Simulation summary

r²SCAN+rVV10 gives C$_{20}$H$_{10}$F$_{8}$O$_{4}$ in P-1 an average partial charge on carbon by Bader partitioning of 0.45 e, an average partial charge on hydrogen by Bader partitioning of 0.12 e, an average partial charge on oxygen by Bader partitioning of -1.18 e and an average partial charge on fluorine by Bader partitioning of -0.68 e.

r²SCAN gives BaAg$_{2}$PdF$_{6}$ in C2/m an average partial charge on silver by Bader partitioning of 0.77 e, an average partial charge on barium by Bader partitioning of 1.72 e, an average partial charge on palladium by Bader partitioning of 1.11 e and an average partial charge on fluorine by Bader partitioning of -0.73 e.

r²SCAN predicts that Ni$_{3}$Bi$_{2}$ in Ibam has an average partial charge on nickel by Bader partitioning of -0.16 e and an average partial charge on bismuth by Bader partitioning of 0.24 e.

r²SCAN predicts that BaCuIn4 in Cmcm has an average partial charge on barium by Bader partitioning of 1.14 e, an average partial charge on copper by Bader partitioning of -0.48 e and an average partial charge on indium by Bader partitioning of -0.17 e.

r²SCAN predicts that TaNb$_{12}$Pd$_{3}$ in Pmmm has an average partial charge on tantalum by Bader partitioning of -0.51 e, an average partial charge on niobium by Bader partitioning of 0.44 e and an average partial charge on palladium by Bader partitioning of -1.60 e.

r²SCAN gives In3Ga5 in P4/mmm an average partial charge on indium by Bader partitioning of 0.04 e and an average partial charge on gallium by Bader partitioning of -0.03 e.

r²SCAN gives FeRhIr2 in P4/mmm an average partial charge on iron by Bader partitioning of 0.73 e, an average partial charge on rhodium by Bader partitioning of 0.11 e and an average partial charge on iridium by Bader partitioning of -0.42 e.

r²SCAN predicts that La2Co2Al in Cmmm has an average partial charge on lanthanum by Bader partitioning of 1.22 e, an average partial charge on cobalt by Bader partitioning of -0.86 e and an average partial charge on aluminum by Bader partitioning of -0.72 e.

r²SCAN predicts that NaCuPaS$_{3}$ in Cmcm has an average partial charge on sodium by Bader partitioning of 0.89 e, an average partial charge on copper by Bader partitioning of 0.41 e, an average partial charge on protactinium by Bader partitioning of 2.18 e and an average partial charge on sulfur by Bader partitioning of -1.16 e.

r²SCAN predicts that BaGaB$_{4}$O$_{8}$(OH)·H$_{2}$O in P-1 has an average partial charge on barium by Bader partitioning of 1.71 e, an average partial charge on gallium by Bader partitioning of 2.03 e, an average partial charge on hydrogen by Bader partitioning of 0.63 e, an average partial charge on boron by Bader partitioning of 2.42 e and an average partial charge on oxygen by Bader partitioning of -1.53 e.

r²SCAN gives Nb$_{6}$FeRu$_{5}$ in C2/m an average partial charge on niobium by Bader partitioning of 1.06 e, an average partial charge on iron by Bader partitioning of -0.52 e and an average partial charge on ruthenium by Bader partitioning of -1.17 e.

r²SCAN predicts that IrVO$_{5}$ in C2/c has an average partial charge on iridium by Bader partitioning of 2.26 e, an average partial charge on vanadium by Bader partitioning of 2.27 e and an average partial charge on oxygen by Bader partitioning of -0.91 e.